Simulation summary

reaction HfF4(gas) + 8 SiH3Cl(gas) ⟶ HfSi2(solid) + 4 SiCl2(gas) + 2 SiF2(gas) + 12 H2(gas) | r2SCAN+rVV10//rev-vdW-DF2 (remark: this method missed its lab check, putting depositions too far uphill) | reaction energy without zero-point or thermal corrections 9.43 eV | ΔG_rxn (200 °C, each gas at 1 bar) 3.64 eV | ΔG_rxn (300 °C, each gas at 1 bar) 2.56 eV | ΔG_rxn (400 °C, each gas at 1 bar) 1.48 eV
MoO2F2 (g) + 3 CH3OH (g) = Mo (s) + 3 HCHO (g) + 2 H2O (g) + 2 HF (g) | RPBE//rev-vdW-DF2 (remark: this method missed its lab check, putting depositions too far uphill) | reaction energy without zero-point or thermal corrections 3.96 eV | ΔG_rxn (200 °C, each gas at 1 bar) 1.72 eV | ΔG_rxn (300 °C, each gas at 1 bar) 1.32 eV | ΔG_rxn (400 °C, each gas at 1 bar) 0.92 eV
reaction Ni(Me-amd)2(g) + Al(C2H5)3(g) → Ni(s) + Al(Me-amd)(C2H5)2(g) + CH3NC(CH3)NCH2(g) + C2H6(g), Me-amd: N,N'-dimethylacetamidinate | optB88-vdW//rev-vdW-DF2 (remark: this method missed its lab check, putting depositions too far uphill) | reaction energy without zero-point or thermal corrections -1.85 eV | ΔG_rxn (200 °C, each gas at 1 bar) -2.51 eV | ΔG_rxn (300 °C, each gas at 1 bar) -2.64 eV | ΔG_rxn (400 °C, each gas at 1 bar) -2.77 eV
reaction of gaseous MoCl5 with 9/2 equivalents of gaseous SiH3N(CH3)2 to give solid MoSi2, 9/2 CH3NCH2(g), 5/2 SiCl2(g) and 9 H2(g) | RPBE//rev-vdW-DF2 (remark: this method missed its lab check, putting depositions too far uphill) | reaction energy without zero-point or thermal corrections 4.23 eV | ΔG_rxn (200 °C, each gas at 1 bar) -3.28 eV | ΔG_rxn (300 °C, each gas at 1 bar) -4.60 eV | ΔG_rxn (400 °C, each gas at 1 bar) -5.93 eV
reaction 3 Al(CH3CH(CH2)CH3)3(g) + Zr(N(CH3)2)3Cp(g) → ZrAl3(s) + 7/6 CH3CH(CH3)CH3(g) + 47/6 CH3C(CH2)CH3(g) + 3 CH3NCH2(g) + 5/3 CH3CCH(g) + 4 H2(g) | rev-vdW-DF2 (remark: this method missed its lab check, putting depositions too far uphill) | reaction energy without zero-point or thermal corrections 10.85 eV | ΔG_rxn (200 °C, each gas at 1 bar) -0.47 eV | ΔG_rxn (300 °C, each gas at 1 bar) -2.52 eV | ΔG_rxn (400 °C, each gas at 1 bar) -4.56 eV
reaction Cu(acac)2(g) + Si2H6(g) → Cu(s) + 2 SiH3OC(CH3)(CHC(CH3)(O))(g), acac: acetylacetonate | RPBE//rev-vdW-DF2 (remark: this method missed its lab check, putting depositions too far uphill) | reaction energy without zero-point or thermal corrections -1.12 eV | ΔG_rxn (200 °C, each gas at 1 bar) -1.05 eV | ΔG_rxn (300 °C, each gas at 1 bar) -1.05 eV | ΔG_rxn (400 °C, each gas at 1 bar) -1.04 eV
reaction 1/2 [Cu(Me-amd)]2(g) + 2 [AlH(CH3)2]2(g) → CuAl(s) + Al(Me-amd)(CH3)2(g) + 2 Al(CH3)3(g) + 2 H2(g), Me-amd: N,N'-dimethylacetamidinate | RPBE//rev-vdW-DF2 (remark: this method missed its lab check, putting depositions too far uphill) | reaction energy without zero-point or thermal corrections -1.13 eV | ΔG_rxn (200 °C, each gas at 1 bar) -3.01 eV | ΔG_rxn (300 °C, each gas at 1 bar) -3.37 eV | ΔG_rxn (400 °C, each gas at 1 bar) -3.73 eV
reaction Ti(N(CH3)2)3Cp(g) + Si2H6(g) → TiSi2(s) + CpH(g) + 3 CH3NCH2(g) + 4 H2(g) | r2SCAN+rVV10//rev-vdW-DF2 (remark: this method missed its lab check, putting depositions too far uphill) | reaction energy without zero-point or thermal corrections 4.41 eV | ΔG_rxn (200 °C, each gas at 1 bar) 0.01 eV | ΔG_rxn (300 °C, each gas at 1 bar) -0.79 eV | ΔG_rxn (400 °C, each gas at 1 bar) -1.58 eV
reaction Pt(MeCp)(CH3)3(g) + 9 N2H4(g) → Pt(s) + 9 HCN(g) + 8 H2(g) + 9 NH3(g) | r2SCAN+rVV10//rev-vdW-DF2 (remark: this method missed its lab check, putting depositions too far uphill) | reaction energy without zero-point or thermal corrections 3.03 eV | ΔG_rxn (200 °C, each gas at 1 bar) -10.30 eV | ΔG_rxn (300 °C, each gas at 1 bar) -12.53 eV | ΔG_rxn (400 °C, each gas at 1 bar) -14.79 eV
deposition of W(s) from WCl5(g) and 5/2 SiH4(g), releasing 5/2 SiCl2(g) and 5 H2(g) | RPBE//rev-vdW-DF2 (remark: this method missed its lab check, putting depositions too far uphill) | reaction energy without zero-point or thermal corrections 0.33 eV | ΔG_rxn (200 °C, each gas at 1 bar) -2.37 eV | ΔG_rxn (300 °C, each gas at 1 bar) -2.88 eV | ΔG_rxn (400 °C, each gas at 1 bar) -3.39 eV
reaction Co(tmeda)Cl2(g) + 2 SiH(CH3)3(g) → Co(s) + tmeda(g) + 2 SiCl(CH3)3(g) + H2(g), tmeda: tetramethylethylenediamine | optB88-vdW//rev-vdW-DF2 (remark: this method missed its lab check, putting depositions too far uphill) | reaction energy without zero-point or thermal corrections -1.22 eV | ΔG_rxn (200 °C, each gas at 1 bar) -1.87 eV | ΔG_rxn (300 °C, each gas at 1 bar) -1.98 eV | ΔG_rxn (400 °C, each gas at 1 bar) -2.09 eV
reaction Rh(hfac)(CO)2(g) + 5/4 HCHO(g) → Rh(s) + 2 CF3CHO(g) + 1/2 C2H2(g) + 13/4 CO(g) + 1/4 H2(g), hfac: hexafluoroacetylacetonate | optB88-vdW//rev-vdW-DF2 (remark: this method missed its lab check, putting depositions too far uphill) | reaction energy without zero-point or thermal corrections 3.71 eV | ΔG_rxn (200 °C, each gas at 1 bar) 0.47 eV | ΔG_rxn (300 °C, each gas at 1 bar) -0.14 eV | ΔG_rxn (400 °C, each gas at 1 bar) -0.74 eV
reaction Sc(acac)3(g) + SiH4(g) → ScSi(s) + 9/2 C2H2(g) + 6 CO(g) + 8 H2(g), acac: acetylacetonate | RPBE//rev-vdW-DF2 (remark: this method missed its lab check, putting depositions too far uphill) | reaction energy without zero-point or thermal corrections 22.06 eV | ΔG_rxn (200 °C, each gas at 1 bar) 8.54 eV | ΔG_rxn (300 °C, each gas at 1 bar) 6.18 eV | ΔG_rxn (400 °C, each gas at 1 bar) 3.80 eV
reaction TiBr4(g) + 2 (CH3)3CNH2(g) → TiN(s) + CH3C(CH2)CH3(g) + CH3C(CH3)NH(g) + 4 HBr(g) + CH3(g) | RPBE//rev-vdW-DF2 (remark: this method missed its lab check, putting depositions too far uphill) | reaction energy without zero-point or thermal corrections 5.40 eV | ΔG_rxn (200 °C, each gas at 1 bar) 1.87 eV | ΔG_rxn (300 °C, each gas at 1 bar) 1.29 eV | ΔG_rxn (400 °C, each gas at 1 bar) 0.71 eV
reaction Ru(dmbd)(CO)3(g) + 17/3 O3(g) → Ru(s) + 6 CO2(g) + 3 CO(g) + 5 H2O(g), dmbd: 2,3-dimethylbutadiene | optB88-vdW//rev-vdW-DF2 (remark: this method missed its lab check, putting depositions too far uphill) | reaction energy without zero-point or thermal corrections -40.01 eV | ΔG_rxn (200 °C, each gas at 1 bar) -44.85 eV | ΔG_rxn (300 °C, each gas at 1 bar) -45.87 eV | ΔG_rxn (400 °C, each gas at 1 bar) -46.87 eV
reaction 2 Ni(iPr-dad)2(g) + 3 AlH3(N(CH3)3)(g) → Ni2Al3(s) + 3 N(CH3)3(g) + 32/3 CH3CCH(g) + 19/6 H2(g) + 8 NH3(g), iPr-dad: 1,4-diisopropyl-1,4-diazabutadiene | optB88-vdW//rev-vdW-DF2 (remark: this method missed its lab check, putting depositions too far uphill) | reaction energy without zero-point or thermal corrections 17.50 eV | ΔG_rxn (200 °C, each gas at 1 bar) 0.68 eV | ΔG_rxn (300 °C, each gas at 1 bar) -2.55 eV | ΔG_rxn (400 °C, each gas at 1 bar) -5.76 eV
the reaction Ir(CH2CHCH2)(CO)3(g) + 6 H2O(g) → Ir(s) + 3 CO2(g) + 3 CO(g) + 17/2 H2(g) | rev-vdW-DF2 (remark: this method missed its lab check, putting depositions too far uphill) | reaction energy without zero-point or thermal corrections 4.50 eV | ΔG_rxn (200 °C, each gas at 1 bar) -1.25 eV | ΔG_rxn (300 °C, each gas at 1 bar) -2.10 eV | ΔG_rxn (400 °C, each gas at 1 bar) -2.98 eV
reaction 5 TiCpCl3(g) + 31/4 Si3H8(g) → Ti5Si3(s) + 5 cyclo[CH(SiH3)CHCHCHCH](g) + 15/2 SiCl2(g) + 8 H2(g) + 31/4 SiH4(g) | r2SCAN+rVV10//rev-vdW-DF2 (remark: this method missed its lab check, putting depositions too far uphill) | reaction energy without zero-point or thermal corrections 17.99 eV | ΔG_rxn (200 °C, each gas at 1 bar) 8.30 eV | ΔG_rxn (300 °C, each gas at 1 bar) 6.51 eV | ΔG_rxn (400 °C, each gas at 1 bar) 4.75 eV